Calculated properties

When an extra Ni atom in amorphous Nb2O5 (charge +3, Fermi level at mid-gap, mean over cells' lowest sites) is calculated with HSE06 on r2SCAN geometries (remark: not checked against measurements; a learned potential made the glass), the solution energy relative to a free Ni atom is -5.14 eV.